When monoclinic Ti8Ir2Ga in C2/m is calculated with HSE06, the DOS within ~0.4 eV of E_F is 0.592 states/eV per atom. When a neutral Pt antisite on the Sc site (PtSc) in hexagonal ScPt3Al2 in P63/mmc (periodic cell with 48 atoms) is calculated with AM05, the DOS within ~0.4 eV of E_F is 0.321 states/eV per atom. When tetragonal WRu3SiGe in I4/mmm is calculated with SCAN+rVV10, the DOS within ~0.4 eV of E_F is 0.408 states/eV per atom. When an In-for-Mg substitution (InMg) (site 3 of 4) in tetragonal Mg7NiO8 in P4/mmm (site fraction 1/28) is calculated with PBEsol (remark: doubtful: the moment doesn't fit the electron count, so bands are partly filled on this k-mesh), the DOS within ~0.4 eV of E_F is 0.075 states/eV per atom, the spin polarization around the Fermi energy is -58.28 %, the total spin magnetic moment of the cell is 6.554 Bohr magnetons and the maximum site-projected spin moment is 1.341 Bohr magnetons. We ran r2SCAN+rVV10 on orthorhombic Zr5FePt2 in Pbam and found that its DOS within ~0.4 eV of E_F is 0.854 states/eV per atom. When cubic Laves phase UAl2 is calculated with PBEsol, the DOS within ~0.4 eV of E_F is 1.806 states/eV per atom, the spin polarization around the Fermi energy is 41.55 % and the maximum site-projected spin moment is 1.948 Bohr magnetons. We ran r2SCAN+SOC on hexagonal Au7Al3 in P63mc and found that its DOS within ~0.4 eV of E_F is 0.273 states/eV per atom. We ran r²SCAN on B2 PtAl in Pm-3m and found that its DOS within ~0.4 eV of E_F is 0.315 states/eV per atom. We ran MS-PBEl on HfZrO3 in C2/m and found that its DOS within ~0.4 eV of E_F is 0.267 states/eV per atom. We ran LDA on triclinic Ru2Nb2C3 in P-1 and found that its DOS within ~0.4 eV of E_F is 0.416 states/eV per atom. When a Zn-for-Au substitution (ZnAu) in hexagonal BaAuGe in P63/mmc (site fraction 1/8) is calculated with HSE06, the DOS within ~0.4 eV of E_F is 0.582 states/eV per atom. We ran HSE06 on Ti substituting for Y in YTaN2 in Pnma (1 in 8) and found that its DOS within ~0.4 eV of E_F is 0.157 states/eV per atom. We ran vdW-DF-C09 on PdSeS in P3m1 and found that its DOS within ~0.4 eV of E_F is 0.372 states/eV per atom. We ran WC on Ge substituting for Si in A15 W3Si in Pm-3n (25% Ge) and found that its DOS within ~0.4 eV of E_F is 0.434 states/eV per atom. When a neutral missing Mg atom (VMg) (next to 10 Mg and 2 Nb) in hexagonal Mg14NbBi in P-6m2 (periodic cell with 48 atoms) is calculated with OFR2, the DOS within ~0.4 eV of E_F is 0.502 states/eV per atom. When a neutral missing Nb atom (VNb) in tetragonal CoNbGe2 in P4/nmm (periodic cell with 32 atoms) is calculated with PBEsol, the DOS within ~0.4 eV of E_F is 0.671 states/eV per atom. We ran WC on Pd substituting for Pt (next to 6 Cu, 2 In and 4 Pt) in Pt3Cu2In in C2/m (1 in 18) and found that its DOS within ~0.4 eV of E_F is 0.397 states/eV per atom. When a neutral In vacancy (next to 4 N) in In4N2PAs in P3m1 (32-atom cell) is calculated with r2SCAN+D4, the DOS within ~0.4 eV of E_F is 0.291 states/eV per atom. We ran HSE06 on B substituting for C (site 1 of 3) in Zr6C5 in C2/m (1 in 15) and found that its DOS within ~0.4 eV of E_F is 0.201 states/eV per atom. When a neutral S vacancy in Sc4InS2 in Cmcm (28-atom cell) is calculated with AM05, the DOS within ~0.4 eV of E_F is 0.705 states/eV per atom. When an As-for-Cu substitution (AsCu) in Cu3Au-type PdCu3 (16.7% As-doped) is calculated with PBEsol, the DOS within ~0.4 eV of E_F is 0.378 states/eV per atom. We ran HSE06 on orthorhombic ReAu5 in Amm2 and found that its DOS within ~0.4 eV of E_F is 0.370 states/eV per atom, its spin polarization around the Fermi energy is -8.24 % and its maximum site-projected spin moment is 2.610 Bohr magnetons. When a Tl-for-In substitution (TlIn) in cubic InSnBi in F-43m (site fraction 1/8) is calculated with r²SCAN, the DOS within ~0.4 eV of E_F is 0.405 states/eV per atom. We ran optB88-vdW on monoclinic Mg4Pd9AuP4 in Cm (two widely spaced dopants) and found that its DOS within ~0.4 eV of E_F is 0.261 states/eV per atom.